compound  space group  case  functional  net Bader charge of rhodium [e]  atomic magnetic moment of rhodium [μB]  relaxation volume [Å^3]  closest Rh-Ti contact [Å]  closest Rh-Si contact [Å]
Ti3SiC2  P6_3/mmc, #194  rhodium-on-carbon substitution (Rh_C)  DFT (r2SCAN)  -1.36  0  16.6  2.22  2.71